compound, space group, system, theory, remark, "G_bal/G_bal,clean along the same crystal direction"
MoP, P-6m2, "free-standing 1.13 nm thick (11-20) film, 7 atomic layers, with 5.6 N atoms/nm² adsorbed in an ordered layer on the top face, 300 K, current along [0001]", PBEsol on rescaled r2SCAN geometries, not checked against measurements; functionals differ widely on its moments; for the clean film: very sensitive to the Fermi level, 1.09
orthorhombic titanium disilicide, Fddd, "free-standing 0.87 nm thick (111) film, a < b < c setting, 14 atomic layers, Si-terminated on both faces with the cut 0.28 Å above the next Si layer, ordered O adlayer of 4.4 atoms/nm² on the top face, 300 K, current along [10-1]", RPBE on rescaled r2SCAN geometries, not checked against measurements; partly reconstructed from the ideal cut; for the clean film: partly reconstructed from the ideal cut, 0.876
tetragonal niobium phosphide, I4_1md, "free-standing 0.66 nm thick (112) film, 6 atomic layers thick, different top and bottom surfaces, ordered adsorption of O (3.4 atoms/nm²) on the Nb-terminated top only, conduction along [11-1] at 300 K", PBEsol on rescaled r2SCAN geometries, not checked against measurements; for the clean film: functionals differ widely on its moments, 0.633
cubic scandium trialuminide, Pm-3m, "free-standing 0.71 nm thick (111) film, 3 layers of atoms, upper face decorated with ordered oxygen adatoms (3.5 nm⁻²), J ∥ [10-1], T = 300 K", r2SCAN, not checked against measurements; for the clean film: very sensitive to the Fermi level, 1.32
tetragonal copper dialuminide, I4/mcm, "free-standing 0.57 nm thick (110) film, 5-layer slab, Al-terminated on both sides, outermost Al–Al interlayer spacing 1.35 Å before relaxation, ordered H adlayer on the top surface at 4.9 atoms/nm², transport along [1-1-1] at 300 K", RPBE on rescaled r2SCAN geometries, not checked against measurements, 0.889
tetragonal tantalum phosphide, I4_1md, "free-standing 0.57 nm thick (001) film, 4-atomic-layer asymmetric slab, ordered N adsorption on the Ta-terminated top side at 9 × 10¹⁴ atoms/cm², 300 K, conduction along the high-conductance in-plane <100> axis", r2SCAN, "not checked against measurements; for the clean film: magnetic here, unlike the bulk, perhaps spuriously; for the clean film: functionals differ widely on its moments", 2.24